1. β-N4Si3, iridium-for-silicon substitution (Ir_Si), net spin 1 μB at charge -2 and 0 μB at charge -3, in a metastable form at charge -2: DD-r²SCAN (remark: the spin is unsure; a lower electronic state was found; such values missed their lab check) vertical emission energy for radiative capture of an electron by the defect in charge state -2 0.99 eV, vertical optical ionization energy, electron to the conduction band, initial charge state -3 3.56 eV, vertical optical emission energy, defect to valence band, charge -3 before capture 3.39 eV, vertical excitation energy from the VBM to the defect level, initial charge state -2 5.97 eV
2. baddeleyite-type HfO2, arsenic-for-hafnium substitution (As_Hf), net spin 1 μB at charge -4 and 0 μB at charge -5: HSE06 (remark: it has rearranged away from the named sites; one charge is never the lowest (negative U); such energies were too low in their lab check) vertical emission energy for radiative capture of an electron by the defect in charge state -4 0.26 eV, vertical optical ionization energy, electron to the conduction band, initial charge state -5 1.99 eV
3. beta-Ga2O3, vacant gallium site (Va_Ga), on the Ga site with 4 O neighbours at a mean 1.84 Å, net spin 3 μB at charge +2 and 2 μB at charge +1: HISS (remark: the same atoms are lower as another defect; the spin is unsure; such values missed their lab check) vertical emission energy for radiative capture of an electron by the defect in charge state +2 2.79 eV
4. wurtzite GaN (P63mc), interstitial O, net spin 1 μB at charge -1 and 0 μB at charge -2, in a metastable form at charge -1: HSE06 (remark: one charge is never the lowest (negative U); such energies were too low in their lab check) vertical emission energy for radiative capture of an electron by the defect in charge state -1 0.36 eV, vertical optical ionization energy, electron to the conduction band, initial charge state -2 2.19 eV, vertical optical emission energy, defect to valence band, charge -2 before capture 1.02 eV, vertical excitation energy from the VBM to the defect level, initial charge state -1 2.85 eV
5. monoclinic O2Zr (P21/c, #14), tungsten-for-zirconium substitution (W_Zr), net spin 0 μB at charge +2 and 1 μB at charge +1: r2SCAN (remark: the host also self-traps holes; such energies were too low in their lab check) vertical optical emission energy, defect to valence band, charge +1 before capture 1.57 eV, vertical excitation energy from the VBM to the defect level, initial charge state +2 3.19 eV
6. c-Si, platinum on a lattice site (Pt_Si), net spin 0 μB at charge 0 and 1 μB at charge -1: HISS (remark: the spin is unsure; such values missed their lab check) vertical emission energy for radiative capture of an electron by the defect in charge state 0 0.23 eV, vertical optical ionization energy, electron to the conduction band, initial charge state -1 0.53 eV, vertical optical emission energy, defect to valence band, charge -1 before capture 0.89 eV, vertical excitation energy from the VBM to the defect level, initial charge state 0 1.19 eV
7. 4H-CSi, beryllium-for-carbon substitution (Be_C), on the quasi-cubic site of C, net spin 2 μB at charge +2 and 3 μB at charge +1, in a metastable form at charge +2: DD-r²SCAN (remark: it has rearranged away from the named sites; one charge is never the lowest (negative U); such values missed their lab check) vertical emission energy for radiative capture of an electron by the defect in charge state +2 1.38 eV, vertical excitation energy from the VBM to the defect level, initial charge state +2 2.12 eV
8. α-quartz O2Si, gallium-for-silicon substitution (Ga_Si), net spin 2 μB at charge +1 and 1 μB at charge 0, in a metastable form at charge 0: HSE06 (remark: such energies were too low in their lab check) vertical emission energy for radiative capture of an electron by the defect in charge state +1 6.47 eV, vertical excitation energy from the VBM to the defect level, initial charge state +1 1.35 eV